Simulation summary

r2SCAN meta-GGA gives C substituting for N (next to 6 Nb) in Nb3VN4 (P-6m2) (25% C) a lattice parameter a of 2.958 Å, a lattice parameter c of 10.86 Å, an average of the 6 shortest interatomic distances from the doping site of 2.177 Å and a ΔV_atom/V_atom of 1.223 %.
GGA-PBE gives ordered MgS0.5Se0.5 (No. 119) a lattice parameter a of 8.262 Å and a lattice parameter c of 11.68 Å.
PBE+D3(BJ) gives SbVS4 (No. 10) (remark: doubtful) a lattice parameter a of 5.442 Å, a cell length b of 3.447 Å, a lattice parameter c of 6.305 Å, a calculated density of 4.227 g/cc, a mean distance to the closest neighbouring atom of 2.398 Å and a β (conventional cell) of 92.12 deg.
GGA-PBEsol predicts that VHfO4 (No. 65) has a lattice parameter a of 6.514 Å, a cell length b of 6.580 Å and a lattice parameter c of 3.079 Å.
GGA-PBEsol predicts that Hf2Si2PCl (No. 99) has a lattice parameter a of 3.534 Å, a lattice parameter c of 7.953 Å, a calculated density of 8.017 g/cc, a mean distance to the closest neighbouring atom of 2.606 Å and an average bond length from Cl to its 13 closest atoms of 3.074 Å.
GGA-PBE gives Al2AsBi (No. 160) a lattice parameter a of 4.292 Å, a lattice parameter c of 21.14 Å, a calculated density of 4.991 g/cc, a mean distance to the closest neighbouring atom of 2.565 Å and an average bond length from As to its 4 closest atoms of 2.560 Å.
GGA-PBEsol predicts that ordered Mg0.5Zn0.5S0.25Te0.75 (No. 8) has a lattice parameter a of 14.33 Å, a cell length b of 4.261 Å, a lattice parameter c of 7.423 Å, a calculated density of 4.431 g/cc, a mean distance to the closest neighbouring atom of 2.529 Å and a β (conventional cell) of 100.6 deg.
GGA-PBEsol predicts that a F-on-O substitution (F_O) in NiCoO2 (No. 166) (25% F) (remark: not the ground state) has a lattice parameter a of 2.866 Å, a lattice parameter c of 15.97 Å, an average of the 6 shortest interatomic distances from the doping site of 2.297 Å and a ΔV_atom/V_atom of 7.322 %.
In the lab, unstrained VO2 (rutile, P42/mnm) shows a = 4.54 Å (X-ray diffraction). GGA-PBEsol predicts that rutile vanadium dioxide (No. 136) (under +1.6% of biaxial strain in the (001) plane) has a lattice parameter a of 4.612 Å and a lattice parameter c of 2.776 Å.
r²SCAN+D3(BJ) gives Pt3SSe5 (Cm) a lattice parameter a of 12.33 Å, a cell length b of 3.695 Å and a lattice parameter c of 8.298 Å.
GGA-PBE predicts that VHfH4 (No. 166) has a lattice parameter a of 3.194 Å and a lattice parameter c of 15.47 Å.
GGA-PBEsol gives an In-on-Al substitution (In_Al) in CoAl (cobalt aluminide) (No. 194) (5.56% In) a lattice parameter a of 2.699 Å, a lattice parameter c of 7.683 Å, an average of the 12 shortest interatomic distances from the doping site of 2.645 Å and a ΔV_atom/V_atom of 1.740 %.